Computed values

| Formula | System | Theory | Remark | Result |
|---|---|---|---|---|
| amorphous InGaZnO4 of low density (4.75 g/cm³) | Ga atom (bonded to 4 O; to 5 O without the defect; 3.73 Å from the defect) at interstitial H (charge +1; as a hydroxyl; nearest metals Ga at 2.5 Å, In at 2.8 Å, In at 2.9 Å, In at 3.0 Å and In at 3.0 Å) | r²SCAN | such values missed their lab check; a learned potential made the glass; includes a lasting rearrangement of the glass | quadrupole coupling C_Q of ⁷¹Ga -14.0 MHz; field-gradient asymmetry η 0.46 |
| non-crystalline Ga$_{2}$O$_{3}$ | Ga atom (bonded to 4 O; 3.00 Å from the defect) at an O vacancy (charge +2; the missing O was bonded to 3 Ga; nearest metals Ga at 1.9 Å, Ga at 2.1 Å, Ga at 2.3 Å, Ga at 3.0 Å and Ga at 3.1 Å) | HSE06 on r2SCAN geometries | such values missed their lab check; a learned potential made the glass; includes a lasting rearrangement of the glass | quadrupole coupling C_Q of ⁷¹Ga -21.0 MHz |